Computed values

Within PBEsol on HSE06 geometries, the hydrogen-carbon pair (H_i–C_i) in 4H-SiC (#186) (4H polytype, charge 0, spin 1/2, about Cs symmetry, nucleus: C with 1 C at 1.40 Å and 2 Si at 1.77 to 1.78 Å, part of the defect and with the most spin) is found to have a ¹³C isotropic hyperfine parameter a_iso of 30.2 MHz, a ¹³C anisotropic hyperfine parameter b (A∥ = a + 2b) of 47.6 MHz and a net spin within the atom's Voronoi cell of 0.511 electrons.